Calculated properties

Q: What does r2SCAN+rVV10 give for the band of the Si-H stretch of SiH3 bonded to Si (the higher in wavenumber of 2 such; one mode per cell) at the reacting site after the step Si2H6(g) → Si2H5* + H* (at the two atoms of one dimer (bare Si and bare C)) on clean Si(001)-2×1 (2.4 nm² cell) (remark: the product may have lower forms)?
A: The harmonic wavenumber is 2195 cm-1, the anharmonic wavenumber (Morse estimate) is 2116 cm-1 and the harmonic wavenumber with D in place of H is 1572 cm-1.

Task: estimate the HSE06 at r2SCAN's lattice result for a germanium substitutional on silicon complexed with a carbon substitutional on silicon (Ge_{Si}–C_{Si}) in beta-silicon nitride (P63/m) (charge 0, Cs symmetry, local vibrational mode: the highest of 4, mostly of atoms other than the defect's C, in a phonon gap) (remark: its lab check passed, but had no case like this).
Answer: harmonic wavenumber 823 cm-1

Task: estimate the PBEsol at r2SCAN's lattice result for C on O's site next to interstitial F in alpha-quartz SiO2 (P3221) (charge +1, C1 symmetry, local vibrational mode: the highest of 2, mainly a stretch of F-C) (remark: its lab check passed, but had no case like this).
Answer: harmonic wavenumber 1329 cm-1

Task: estimate the PBEsol at r2SCAN's lattice result for an indium substitutional on hafnium complexed with a carbon substitutional on oxygen (In_{Hf}–C_{O}) in baddeleyite-type hafnium dioxide (charge +3, at a 3-fold site of O, C1 symmetry, local vibrational mode: the highest of 3) (remark: its lab check passed, but had no case like this; the structure may be metastable in r2SCAN).
Answer: harmonic wavenumber 1017 cm-1

Task: estimate the RPBE at r2SCAN's lattice result for an interstitial hydrogen atom complexed with an oxygen substitutional on nitrogen (H_{i}–O_{N}) in wurtzite gallium(III) nitride (charge 0, Cs symmetry, local vibrational mode: the 2nd highest of 4).
Answer: harmonic wavenumber 1250 cm-1

Q: What does HSE06 at r2SCAN's lattice give for an interstitial hydrogen atom complexed with a silicon-site vacancy (H_{i}–V_{Si}) in 4H-silicon carbide (4H polytype, charge -1, C3v symmetry, local vibrational mode: the 2nd highest of 3, a bend or wag of H across its bond to C, 2-fold degenerate) (remark: the ground state's spin is unsure)?
A: The harmonic wavenumber is 1041 cm-1.